Relaxed structures from a DFT study of a free-standing (001) film of 6 cation layers cut from polar orthorhombic (Pca21) HfO2; polar axis c, with 1 HF taken up on each face per 26 Å² cell, faces named by its polarization as cut

They can include metastable forms, forms that only their symmetry keeps from distorting, and reference structures, such as a clean host or a free molecule. Many lattices were held, and may come from another functional. Learned potentials proposed many of the starting structures, and made any amorphous part.

A film (2 F, 2 H, 12 Hf and 24 O atoms), relaxed in r2SCAN+rVV10:
40
Lattice="5.0147 0 0 0 5.2247 0 0 0 29.8" pbc="T T F"
H 1.092 2.763 6.983
F 2.739 3.245 7.022
O 0.43 2.278 7.51
O 4.936 4.89 7.577
Hf 4.008 3.444 8.494
Hf 1.007 0.74 8.781
O 2.527 2.05 9.536
O 2.508 4.677 9.478
O 0.006 2.092 10.028
O 4.983 4.703 10.137
Hf 1.475 3.385 10.926
Hf 3.555 0.801 10.955
O 2.928 2.496 12.019
O 2.092 5.097 11.983
O 4.602 0.721 12.719
O 0.439 3.32 12.703
Hf 3.98 2.438 13.773
Hf 1.064 5.042 13.76
O 2.486 1.109 14.647
O 2.551 3.721 14.655
O 0.047 1.207 15.181
O 4.995 3.821 15.168
Hf 1.47 2.494 16.065
Hf 3.568 5.11 16.053
O 2.956 1.61 17.11
O 2.069 4.24 17.098
O 0.44 2.436 17.838
O 4.575 5.029 17.836
Hf 3.999 1.532 18.89
Hf 1.064 4.168 18.875
O 2.562 2.844 19.685
O 2.484 0.225 19.793
O 0.064 0.309 20.288
O 0.017 2.926 20.339
Hf 3.536 4.18 21.045
Hf 1.518 1.655 21.318
O 2.378 3.172 22.222
O 2.999 0.556 22.276
H 3.676 1.025 22.801
F 0.272 1.477 22.817

A film (2 F, 2 H, 12 Hf and 24 O atoms), relaxed in r2SCAN+rVV10:
40
Lattice="5.0147 0 0 0 5.2247 0 0 0 29.9" pbc="T T F"
H 1.089 2.75 7.02
F 2.738 3.22 7.057
O 0.426 2.266 7.547
O 4.93 4.878 7.615
Hf 4.003 3.431 8.531
Hf 1.003 0.728 8.817
O 2.503 4.665 9.513
O 2.522 2.038 9.574
O 0.001 2.082 10.064
O 4.979 4.692 10.174
Hf 3.551 0.79 10.992
Hf 1.471 3.374 10.963
O 2.092 5.084 12.021
O 2.921 2.482 12.057
O 0.432 3.314 12.739
O 4.602 0.715 12.753
Hf 3.977 2.429 13.809
Hf 1.061 5.036 13.796
O 2.483 1.099 14.684
O 2.547 3.712 14.696
O 0.043 1.202 15.216
O 4.994 3.814 15.204
Hf 1.466 2.49 16.103
Hf 3.565 5.097 16.09
O 2.939 1.587 17.146
O 2.094 4.212 17.16
O 4.621 5.044 17.842
O 0.435 2.442 17.879
Hf 3.99 1.511 18.908
Hf 1.056 4.152 18.936
O 2.562 2.834 19.725
O 2.526 0.22 19.836
O 0.005 0.263 20.326
O 0.023 2.861 20.385
Hf 1.524 1.574 21.082
Hf 3.539 4.095 21.369
O 2.609 2.65 22.285
O 2.103 0.038 22.354
F 4.806 4.302 22.841
H 1.441 4.777 22.88

A film (2 F, 2 H, 12 Hf and 24 O atoms), relaxed in r2SCAN+rVV10:
40
Lattice="5.0147 0 0 0 5.2247 0 0 0 29.5" pbc="T T F"
F 0.085 0.67 7.004
H 3.926 3.986 7.067
O 2.571 0.108 7.237
O 4.573 3.35 7.443
Hf 3.556 1.548 8.112
Hf 1.08 4.604 8.366
O 2.121 2.865 8.714
O 4.949 0.935 9.484
O 2.459 0.517 9.749
O 0.206 3.733 10.157
Hf 1.405 2.137 10.638
Hf 3.954 5.046 11.096
O 2.72 3.427 11.502
O 0.009 1.432 12.083
O 2.499 0.999 12.29
O 4.824 4.174 12.789
Hf 3.55 2.606 13.269
Hf 1.04 0.309 13.704
O 2.404 4.016 14.262
O 4.959 1.91 14.746
O 2.437 1.496 14.789
O 0.167 4.641 15.366
Hf 1.443 3.062 15.918
Hf 3.759 0.611 16.156
O 2.4 4.646 16.966
O 2.845 2.177 17.183
O 0.348 3.23 17.648
O 4.874 0.776 17.86
Hf 1.264 4.84 18.65
Hf 3.931 2.359 18.913
O 2.632 0.816 19.55
O 2.432 3.525 19.998
O 4.918 3.986 19.963
O 4.944 1.359 20.624
Hf 3.547 5.094 21.199
Hf 0.994 2.863 21.441
O 2.607 1.685 22.207
F 1.936 4.496 22.338
O 4.486 3.715 22.387
H 3.28 2.347 22.496

A film (2 F, 2 H, 12 Hf and 24 O atoms), relaxed in r2SCAN+rVV10:
40
Lattice="5.0147 0 0 0 5.2247 0 0 0 29.6" pbc="T T F"
H 3.286 0.989 6.979
F 0.108 4.94 7.009
O 2.601 0.314 7.175
O 4.598 2.274 7.594
Hf 3.646 3.95 8.134
Hf 0.975 1.094 8.392
O 2.129 2.754 8.72
O 4.972 4.662 9.493
O 2.503 5.084 9.752
O 0.288 1.833 10.246
Hf 1.446 3.505 10.653
Hf 3.952 0.555 11.111
O 2.817 2.247 11.44
O 0.028 4.171 12.074
O 2.497 4.631 12.343
O 4.719 1.355 12.91
Hf 3.559 3.025 13.281
Hf 1.051 0.074 13.732
O 2.207 1.748 14.09
O 4.997 3.691 14.688
O 2.526 4.146 14.947
O 0.296 0.864 15.547
Hf 1.451 2.541 15.904
Hf 3.964 4.807 16.356
O 2.793 1.252 16.732
O 0.007 3.208 17.289
O 2.479 3.668 17.56
O 4.707 0.367 18.199
Hf 3.555 2.051 18.52
Hf 1.086 4.36 18.987
O 2.227 0.779 19.409
O 0.028 2.741 19.862
O 2.563 3.17 20.144
O 0.406 5.072 20.94
Hf 1.415 1.608 21.251
Hf 3.959 3.774 21.511
O 2.956 0.367 22.141
O 4.937 2.322 22.379
H 3.614 1.003 22.505
F 2.411 2.902 22.621
